First-principles data

We ran PET-OMAD-S (machine-learned potential) on GeCSi6 [R3] and found that its mixing energy relative to GeSi3 and CSi3 in the R-3 structure is 121.0 meV/atom.